Simulation summary

We ran scalar-relativistic r2SCAN on a single gas-phase pair of neutral Ta and Re atoms (lowest electronic state found, relative to the separate atoms) (remark: not checked against measurements; lacks spin-orbit coupling, which matters here) and found that its interatomic potential energy U(r) at r = 1.8 Å is -2.504 eV and its interatomic potential energy U(r) at r = 2 Å is -4.226 eV.